DFT results

O at the Σ9 (221)[1-10] symmetric tilt grain boundary in bcc W, 1.11 solute atoms per nm² by RPBE (remark: the same calculation in r2SCAN missed its lab check) => segregation energy at the most stable site, relative to the most stable site in bulk W (negative = bound) -3.28 eV